Simulation summary

DFT-r2SCAN run on α-Ta2C (space group P-3m1), Cl substituting for C, 11.1% Cl finished: a-axis length = 3.143 angstrom, c = 4.955 angstrom, average distance from the dopant site to its 6 nearest neighbors = 2.354 angstrom, volume change per atom = 2.359 %
DFT-PBEsol run on Sc2Cu2Bi (space group P4/mbm), neutral V(Cu), 30-atom cell, from the pure elements finished: defect formation energy = 0.6 eV
DFT-r2SCAN run on ordered In2.5Ga0.5NAs2 (space group Cm) finished: heat of formation = -0.1 eV/atom
DFT-HSE06 run on Be2Zn3SSe4 (space group I-4m2), (100) surface, 3.8 Å film finished: surface energy = 0.3 J m-2
DFT-PBEsol run on BaSr2Ti3O9 (space group P-3m1), neutral V(O) (site 1 of 2), 30-atom cell (remark: doubtful: the moment doesn't fit the electron count, so bands are partly filled on this k-mesh) finished: total magnetic moment per cell = 0.779 Bohr magnetons, maximum local spin moment = 0.118 Bohr magnetons
PET-OMat-S (machine-learned potential) run on Fe6CoPd3Ni2 (space group P4mm) finished: elastic stiffness constant C44 = 100.2 GPa, ν_VRH = 0.234
DFT-HSE06 run on NiAs-type ScTe (11-20) surface (space group P63/mmc), 10.1 Å film (remark: doubtful: it includes the strain energy of another functional's geometry) finished: surface energy = 0.7 J m-2
DFT-PBEsol run on NpCo2Si2 (space group I4/mmm) (remark: not the ground state) finished: a-axis length = 3.805 angstrom, c = 9.723 angstrom; vs expt.: a = 3.877, c = 9.732 Å (ThCr2Si2 type)
DFT-HSE06 run on Ba2Nb5O9 (space group P4/mmm), Sc(Ba), 1 in 4 finished: near-Fermi-level density of states (DOS, window half-width ≈ 0.4 eV) = 0.130 states/eV per atom
r²SCAN+D3(BJ) run on In7P2Sb5 (space group Cm), neutral V(P) (site 2 of 2), 42-atom cell finished: theoretical energy of the lowest unoccupied state relative to the highest occupied state = 0.000 eV
DFT-HSE06 run on Pb4SnSe5 (100) surface (space group C2/m), 6.2 Å film finished: ionization potential (IP) = 4.7 eV
DFT-HSE06 run on ordered Rb1.5Na0.5WO4 (space group P-3m1), Cl(O) (2-fold site), 1 in 24 (remark: doubtful: it includes the strain energy of another functional's geometry) finished: energy of substitution = 2.9 eV
r²SCAN+D3(BJ) run on TaSn2S2Se4 (space group P3m1) finished: near-Fermi-level density of states (DOS, window half-width ≈ 0.4 eV) = 0.239 states/eV per atom
DFT-PBEsol run on NaBa3IrO6 (space group R-3c), neutral V(Ba), 44-atom cell (remark: doubtful: two programs disagree under PBEsol) finished: near-Fermi-level density of states (DOS, window half-width ≈ 0.4 eV) = 0.374 states/eV per atom, total magnetic moment per cell = 9.999 Bohr magnetons, maximum local spin moment = 1.070 Bohr magnetons
DFT-HSE06 run on TiRuSi (100) surface (space group Pnma), 9.0 Å film finished: theoretical E_gap = 0.0 eV
DFT-HSE06 run on Co2Pd6Ni (space group Fmmm), (100) surface, 5.7 Å film finished: theoretical E_gap = 0.0 eV